Calculated properties

## decomposition of H2O* to OH* + H* on the (110) surface of molybdenum precovered with ethylbenzene at 1.7 molecules per square nanometer, 1.75 nm² cell, PhEt: ethylbenzene
harmonic transition-state theory on rev-vdW-DF2 results
remark: this method missed its lab check on clean surfaces' barriers; the search may have missed a lower arrangement of the layer; any barrier to entering the layer is left out
log10 of the reaction probability per collision from the gas (300 °C, if the layer doesn't block it): -0.9

## the reaction HCHO* → HCO* + H* on Ru(0001) precovered with 1.3 cod per nm², 1.59 nm² cell, cod: 1,5-cyclooctadiene
harmonic transition-state theory on RPBE//rev-vdW-DF2 results
remark: any barrier to entering the layer is left out
log10 of the reaction probability per collision from the gas (300 °C, if the layer doesn't block it): -0.4